DFT results

When CsLu4F13 (phase not stated) is measured, the density is 5.8 g/cm³. According to r2SCAN0, CsLu4F13 (cesium lutetium fluoride) (space group #8) has a computed band gap with spin-orbit coupling of 9.51 eV, a density of 6.00 g/cm³ and an energy above competing phases of 62 meV/atom.